Si4GeC2Sn [Pm], ordered Pm structure with 71% unlike-atom pairs | DFT (r2SCAN) | density of states within about 0.4 eV of the Fermi level 0.183 states/eV per atom
zirconium tungsten tin sulfide ZrWSn2S8 [C2/m], shear strain of +3.38% between the [010] and [001] directions | DFT (r2SCAN) | density of states within about 0.4 eV of the Fermi level 0.357 states/eV per atom | energy relative to the unstrained cell 1.496 meV/atom | shear stress 0.604 GPa
Ta2Sn2S6TeSe [P3m1] | TPSS | density of states within about 0.4 eV of the Fermi level 0.359 states/eV per atom
tungsten tin sulfide WSnS4 [Pmn21] | rev-vdW-DF2 | density of states within about 0.4 eV of the Fermi level 0.330 states/eV per atom
Li2Ni3SbO8 [R-3m] | DFT (PBEsol) | density of states within about 0.4 eV of the Fermi level 0.402 states/eV per atom | spin polarisation near the Fermi level 87.47 % | largest spin moment on one atom 0.731 μB
intermetallic PdNi [P-6m2], FM spin arrangement | TPSS | density of states within about 0.4 eV of the Fermi level 1.609 states/eV per atom | spin polarisation near the Fermi level -72.67 % | largest spin moment on one atom 0.865 μB
V2Pt3SSe9 [P3m1] | LAK | density of states within about 0.4 eV of the Fermi level 0.351 states/eV per atom | spin polarisation near the Fermi level 64.77 % | largest spin moment on one atom 1.584 μB
intermetallic Cr3CuZn4 [Im-3m] | DFT (PBE) | density of states within about 0.4 eV of the Fermi level 0.593 states/eV per atom | largest spin moment on one atom 3.166 μB
InAs [Immm] | DFT (PBE) | density of states within about 0.4 eV of the Fermi level 0.540 states/eV per atom
Ni4B3 [C2/c] | DFT (r2SCAN) | density of states within about 0.4 eV of the Fermi level 0.413 states/eV per atom
Ru5Rh [Pmm2], +4.5% uniaxial strain along [100] | DFT-LDA | density of states within about 0.4 eV of the Fermi level 0.954 states/eV per atom
TaW2MoS8 [P3m1], +3% uniaxial strain along [1-100], other dimensions held | r2SCAN+D3(BJ) | density of states within about 0.4 eV of the Fermi level 0.167 states/eV per atom | energy relative to the unstrained cell 11.35 meV/atom | uniaxial stress, positive in tension 6.528 GPa
niobium titanium vanadium sulfide NbTi2VS8 [P2/m] | DFT (PBEsol) | density of states within about 0.4 eV of the Fermi level 0.476 states/eV per atom | spin polarisation near the Fermi level 27.38 % | largest spin moment on one atom 0.806 μB
Ti5W3C4 [R3m] | vdW-DF-cx | density of states within about 0.4 eV of the Fermi level 0.667 states/eV per atom
platinum palladium silicide Pt3PdSi4 [Pmc21], uniaxial strain ε = -0.5% along [100] | DFT (PBE) | density of states within about 0.4 eV of the Fermi level 0.252 states/eV per atom
cobalt nickel silicide Co3NiSi8 [Pm-3m] | AM05 | density of states within about 0.4 eV of the Fermi level 0.291 states/eV per atom
Cu4Mn4PAs3 [Amm2], -2% biaxial strain in the (001) plane | DFT (PBEsol) (remark: not the ground state) | density of states within about 0.4 eV of the Fermi level 0.675 states/eV per atom | spin polarisation near the Fermi level -16.44 % | largest spin moment on one atom 2.495 μB | energy relative to the unstrained cell 4.628 meV/atom
hafnium zirconium carbide Hf5Zr2C7 [C2/m] | MS2 | density of states within about 0.4 eV of the Fermi level 0.138 states/eV per atom
cobalt manganese antimonide CoMnSb [I-4m2] | WC (remark: not the ground state) | density of states within about 0.4 eV of the Fermi level 0.834 states/eV per atom | largest spin moment on one atom 3.488 μB
PbSi5Ge6 [P3m1] | DFT (PBE) (remark: doubtful) | density of states within about 0.4 eV of the Fermi level 0.122 states/eV per atom
niobium tungsten iridium oxide NbW2IrO8 [Cmmm] | DFT (r2SCAN) (remark: doubtful) | density of states within about 0.4 eV of the Fermi level 0.472 states/eV per atom
titanium niobium oxide TiNb3O8 [Immm] | PW91 | density of states within about 0.4 eV of the Fermi level 0.434 states/eV per atom
hafnium indium nitride Hf5InN6 [C2/m] | DFT (PBEsol) | density of states within about 0.4 eV of the Fermi level 0.248 states/eV per atom
AuAg2Cu2In7 [P2], at 6 GPa | DFT (r2SCAN) | density of states within about 0.4 eV of the Fermi level 0.331 states/eV per atom
orthorhombic bismuth nickel oxide, biaxial ε_∥ = +3%, (001) plane | DFT (PBE) | density of states within about 0.4 eV of the Fermi level 0.482 states/eV per atom
PbSi3C2Ge2 [Pm] | LAK | density of states within about 0.4 eV of the Fermi level 0.177 states/eV per atom
nickel niobium sulfide NiNb2S5 [Cmcm], biaxial ε_∥ = -2.25%, (010) plane | DFT (PBE) | density of states within about 0.4 eV of the Fermi level 0.297 states/eV per atom
intermetallic Cd3Pr [R-3m], biaxial ε_∥ = +2%, (0001) plane | DFT (PBE) | density of states within about 0.4 eV of the Fermi level 1.662 states/eV per atom | largest spin moment on one atom 2.157 μB
BiTaPI [P3m1] | DFT-LDA | density of states within about 0.4 eV of the Fermi level 0.687 states/eV per atom
Nb2WMoS8 [P-6m2], -0.5% uniaxial strain along [11-20] | r2SCAN+rVV10 (remark: doubtful) | density of states within about 0.4 eV of the Fermi level 0.344 states/eV per atom
MgMn2S4 [Fd-3m] | r2SCAN+rVV10 | density of states within about 0.4 eV of the Fermi level 0.711 states/eV per atom | spin polarisation near the Fermi level -27.26 % | largest spin moment on one atom 2.600 μB
Nb2W2SSe7 [Pm], biaxial ε_∥ = +2%, (001) plane | r2SCAN+rVV10 | density of states within about 0.4 eV of the Fermi level 0.411 states/eV per atom